Calculated properties

When YScSe3 [R3c] is calculated with r2SCAN+rVV10, the average electron effective mass is 1.80 m_0.
We ran r2SCAN+rVV10 on TlHgAsS3 [Cmce] and found that its average electron effective mass is 0.49 m_0.
When Na2IrH5 [Pnma] is calculated with DFT (r2SCAN), the average electron effective mass is 0.82 m_0.
When Cs2GeI2Br4 [I4/mmm] is calculated with r2SCAN+rVV10, the average electron effective mass is 0.32 m_0.
We ran DFT (r2SCAN) on BaVF7 [P21/m] and found that its average electron effective mass is 38.00 m_0.
When Rh2S3 [R-3] is calculated with DFT (r2SCAN), the average electron effective mass is 0.66 m_0.
We ran r2SCAN+rVV10 on Tl2DyBiSe4 [P2/m] and found that its average electron effective mass is 0.24 m_0.
When ordered Zr0.5Ti0.5IrSb [Pm] is calculated with DFT (r2SCAN), the average electron effective mass is 0.72 m_0.
We ran DFT (r2SCAN) on Na3Y2ScO6 [C2/m] and found that its average electron effective mass is 1.10 m_0.
When CuNbO3 [P-1] is calculated with DFT (r2SCAN), the average electron effective mass is 1.70 m_0.
We ran r2SCAN+rVV10 on K2SrNpS4 [P2/m] and found that its average electron effective mass is 9.70 m_0.
When Sr5SiSb2 [Pnma] is calculated with r2SCAN+rVV10, the average electron effective mass is 0.82 m_0.
We ran r2SCAN+rVV10 on C14H19N3O3 [P-1] and found that its average electron effective mass is 6.90 m_0.
When Y2PaMoO8 [Cmmm] is calculated with DFT (r2SCAN), the average electron effective mass is 16.00 m_0.
When LaGaO3 [I4/mcm] is calculated with DFT (r2SCAN), the average electron effective mass is 0.68 m_0.
When C12H20N6O2 [P-1] is calculated with r2SCAN+rVV10, the average electron effective mass is 2.60 m_0.